Calculated properties

| compound | space group | theory | average volume per atom [A^3/atom] |
|---|---|---|---|
| Sc4CuAl | #8 | r2SCAN meta-GGA | 21.1 |